Crystal; System; Method; Remark; Principal ⁶⁹Ga hyperfine value (smallest in size) [MHz]; Principal ⁶⁹Ga hyperfine value (middle in size) [MHz]; Principal ⁶⁹Ga hyperfine value (largest in size) [MHz]
monoclinic Ga2O3; Vac_Ga–F_O complex, charge 0, spin 1, on the Ga site with 4 O at a mean 1.84 Å and the O site with 3 Ga at a mean 1.91 Å, about C1 symmetry, nucleus: Ga with 4 O at 1.83 to 1.86 Å, 6.23 Å from the atom with the most spin; HSE06; the isotropic part lacks core polarization; -25.3; -26.9; -27.3